Simulation summary

| compound | symmetry | functional | lowest Γ-point phonon frequency excluding acoustic modes (imaginary reported as negative) [1/cm] |
|---|---|---|---|
| PdZn2 | Fm-3m | r²SCAN | 151.1 |